ωB97X-D3(BJ) gives gaseous WCl5(NHtBu) (name: (tert-butylamido)pentachlorotungsten) a shortest W-Cl distance (center to ligand) of 2.270 Å, a longest W-Cl distance (center to ligand) of 2.306 Å, a W-N distance of 1.916 Å, a smallest Cl-W-Cl angle of 86 degrees, a largest Cl-W-Cl angle of 174 degrees and a smallest Cl-W-N angle of 82 degrees.